{"compound": "free-standing ZrO2 slab (parent phase: monoclinic P21/c, orientation: (010), cation layers: 6)", "system": "H2O coverage of 4 per 27 Å² on each side", "method": "r2SCAN+rVV10", "remark": "not checked against measurements", "σ_surf along the 5.13 Å cell vector (tension-positive convention) [N/m]": -0.38, "tension-positive surface stress at right angles to the cell's 5.13 Å side [N/m]": -1.17, "magnitude of the surface shear stress along the 5.13 Å cell edge [N/m]": 0.22}